Calculated properties

When the recoil ejection of Hf from the surface of hydroxylated m-HfO2 (-111) with 2.3/nm² terminal OH and 2.3/nm² bridging OH, subsequently modified by replacing OH with Cl (3.1/nm²) (Hf launched straight out along the surface normal, 5×Hf-O + 2×Hf-Cl bonds, 1.83 Å under the highest atom, A = 1.31 nm², T = 0 K) is calculated with PBEsol on r2SCAN geometries (remark: not checked against measurements), the unrelaxed removal energy of neutral Hf (all atoms fixed) is 24.43 eV.
We ran PBEsol on r2SCAN geometries on the recoil ejection of O from the surface of unterminated α-Al2O3(1-102) (O atom 0.92 Å below the topmost atom, with 4 O-Al bonds to the surface, recoil along the outward surface normal, 1.22 nm² cell, 0 K) (remark: not checked against measurements) and found that its unrelaxed removal energy of neutral O (all atoms fixed) is 10.10 eV.
We ran r²SCAN on the recoil ejection of CuH from the surface of initially clean Cu(111) surface with H at a coverage of 9.1 × 10¹⁴ cm⁻² (outward kick normal to the surface on all of CuH including shared ligands, 9 Cu-Cu, 1 Cu-H, 2 H-Cu bonds to the surface, Cu 0.93 Å below the highest atom, A = 0.66 nm², T = 0 K) (remark: this method missed its lab check on differences between elements' cohesive energies) and found that its frozen-geometry removal energy E_rem of neutral CuH is 5.01 eV.
We ran HSE06 on r2SCAN geometries on the recoil ejection of F from the surface of (110) face of silicon with F at a coverage of 2.4 nm⁻² substituting for H in an original termination of one H per outermost atom (F knocked outward at 0° to the surface normal, no atom higher, 1 F-Si bond to the substrate, 1.25 nm² supercell at 0 K) (remark: the same calculation in r2SCAN missed its lab check on differences between elements' cohesive energies) and found that its unrelaxed removal energy of neutral F (all atoms fixed) is 5.68 eV.